At the r²SCAN shifted to the HSE06 gap level, silica [C2/c] shows an onset of direct absorption at 1 per μm of 9.12 eV, a calculated onset above band gap of 1.64 eV, an onset of direct absorption at 10 per μm of 9.56 eV, a direct absorption at 589 nm of 0.00 per μm and an efficiency of an ideal solar cell 0.5 μm thick by direct absorption of 0.0 %. At the r²SCAN+rVV10 shifted to the HSE06 gap level, C2HN3PbS [Pbca] shows an onset of direct absorption at 1 per μm of 3.16 eV, a calculated onset above band gap of 0.07 eV, an onset of direct absorption at 10 per μm of 3.95 eV, a direct absorption at 589 nm of 0.00 per μm and an efficiency of an ideal solar cell 0.5 μm thick by direct absorption of 3.1 %. According to r²SCAN shifted to the HSE06 gap, Rb2SOF4 [Cmcm] has an onset of direct absorption at 1 per μm of 6.60 eV, a calculated onset above band gap of 0.12 eV, an onset of direct absorption at 10 per μm of 6.65 eV, a direct absorption at 589 nm of 0.00 per μm and an efficiency of an ideal solar cell 0.5 μm thick by direct absorption of 0.0 %. At the r²SCAN+rVV10 shifted to the HSE06 gap level, PuPb2RbCl8 [Pmmm] shows an onset of direct absorption at 1 per μm of 5.28 eV, a calculated onset above band gap of 1.82 eV, an onset of direct absorption at 10 per μm of 6.35 eV, a direct absorption at 589 nm of 0.00 per μm and an efficiency of an ideal solar cell 0.5 μm thick by direct absorption of 0.1 %. At the r²SCAN+U shifted to the HSE06 gap level, La2MgNiO6 [R-3] shows an onset of direct absorption at 1 per μm of 3.01 eV, a calculated onset above band gap of 0.34 eV, an onset of direct absorption at 10 per μm of 3.37 eV, a direct absorption at 589 nm of 0.00 per μm and an efficiency of an ideal solar cell 0.5 μm thick by direct absorption of 4.0 %. According to r²SCAN shifted to the HSE06 gap, ZnMnGa4S8 [C2] has an onset of direct absorption at 1 per μm of 3.56 eV, a calculated onset above band gap of 0.17 eV, an onset of direct absorption at 10 per μm of 4.07 eV, a direct absorption at 589 nm of 0.00 per μm and an efficiency of an ideal solar cell 0.5 μm thick by direct absorption of 1.1 %. At the r²SCAN+rVV10 shifted to the HSE06 gap level, C9H17B9FeO2 [P-1] shows an onset of direct absorption at 1 per μm of 3.92 eV, a calculated onset above band gap of 0.03 eV, an onset of direct absorption at 10 per μm of 4.00 eV, a direct absorption at 589 nm of 0.00 per μm and an efficiency of an ideal solar cell 0.5 μm thick by direct absorption of 0.1 %. According to r²SCAN+rVV10 shifted to the HSE06 gap, Tb2PrK3Se6 [C2/m] (remark: 4f levels left out) has an onset of direct absorption at 1 per μm of 3.34 eV, a calculated onset above band gap of 0.68 eV, an onset of direct absorption at 10 per μm of 3.48 eV, a direct absorption at 589 nm of 0.00 per μm and an efficiency of an ideal solar cell 0.5 μm thick by direct absorption of 1.6 %.